First-principles data

* glassy InGaZnO4, In atom (bonded to 5 O; 3.92 Å from the defect) at interstitial H (charge -1; as H on metal; nearest metals Zn at 1.6 Å, Zn at 1.7 Å, In at 3.2 Å, In at 3.2 Å and Ga at 3.3 Å): r²SCAN (remark: not checked against measurements; a learned potential made the glass; usually not the lowest form at this charge; without the cell's charged background, about 0.2 eV higher per unit of positive charge; with the core hole its sign may differ) ΔE_B(In 1s, initial state) with respect to the pristine-film In average 0.32 eV, initial-state chemical shift of the In 1s XPS binding energy from the same atom's defect-free value -0.08 eV